Crystal  Symmetry  Functional  Calculated density [g/cm3]  Cohesive energy [eV per atom]
K2LiYH6  No. 225  r²SCAN  1.92  2.51